Computed values

Formula, System, Method, Remark, Filled Kohn-Sham level of H relative to the conduction band minimum (charge -1) [eV]
interstitial H in amorphous In-Ga-Sn-Zn oxide (In:Ga:Sn:Zn = 2:1:1:2), mean over 3 sites with 1 In + 1 Zn around the site, HSE06, a learned potential made the glass; probably too shallow; leaves out levels buried in the valence band, -1.94